Crystal; Functional; Remark; Minimum adatom–P distance in the ground-state adsorption geometry [Å]; Vertical adatom height in the most favourable adsorption site, referenced to the clean surface's outermost atom [Å]; Bader charge at the preferred adsorption site [e]; Unsigned Hirshfeld spin moment of the adatom in its ground-state adsorption site [μ_B]
a single Fe adatom on bare InP(110); r2SCAN+rVV10; "the adatom is metastable, as it's lower once it enters or rearranges the surface; it lies within the top layers, so is no ordinary adatom; functionals disagree on its spin"; 2.31; -0.34; 0.55; 3.15